Crystal & Symmetry & Theory & Enthalpy of formation [eV/atom] \\
\hline
Zr$_{4}$AsTe$_{5}$ & C2/m, no. 12 & r2SCAN+rVV10 & -1.11 \\
CaW2B6 & Immm & r²SCAN & -0.39 \\